First-principles data

PdNbHf (space group #129), (100) slab, 5.1 Å film / r2SCAN+D3(BJ)-ATM+SOC / density of electronic states g(E) within roughly 0.2 eV on either side of the Fermi level: 1.013 states/eV per atom
NiCa6Sb2 (space group #189), (10-10) slab, 14.2 Å film / DFT-PBEsol / density of electronic states g(E) within roughly 0.2 eV on either side of the Fermi level: 0.575 states/eV per atom